DFT results

According to harmonic transition-state theory on RPBE//rev-vdW-DF2, the reaction Al(N(CH<sub>3</sub>)<sub>3</sub>)* → Al* + N(CH<sub>3</sub>)<sub>3</sub>* on Al/Ir-terminated IrAl(110) has a log10(k<sub>1</sub>/s⁻¹), forward step, T = 200 °C of 1.8, a log10(k<sub>1</sub>/s⁻¹), forward step, T = 300 °C of 3.9, a log10(k<sub>1</sub>/s⁻¹), forward step, T = 400 °C of 5.3 and a log10 of the reverse rate coefficient in s⁻¹ per surface site at 300 °C, for unit coverages of the reacting species of 11.1.

According to HSE06 ΔSCF on r²SCAN+rVV10 geometries, a Cl atom (bonded to Zr) of intact adsorbed ZrCl4 on clean amorphous InGaZnO<sub>4</sub> (adsorbate coverage of 0.86 per nm²) (remark: its lab check passed, but had no case like this; one small patch, and a learned potential made the glass) has an E<sub>B</sub>(Cl 2p3/2) (adsorbate-free surface E<sub>vac</sub> = 0, calibrated to one experimental line) of 204.29 eV.